When the vacancy–Ge complex (V_C–Ge_Si) in 4H-SiC (Si_h–C_k site pair, total magnetization 1 μ_B (q = +1) and 0 μ_B (q = 0)) is calculated with r2SCAN (remark: such values missed their lab check), the relaxation energy (charge +1, from the geometry of charge 0) is 0.64 eV, the Huang Rhys factor (charge +1, from the geometry of charge 0) is 17, the effective phonon energy (charge +1, along the +1/0 configuration coordinate) is 35 meV, the relaxation energy (charge 0, from the geometry of charge +1) is 0.60 eV, the Huang Rhys factor (charge 0, from the geometry of charge +1) is 15 and the effective phonon energy (charge 0, along the +1/0 configuration coordinate) is 36 meV.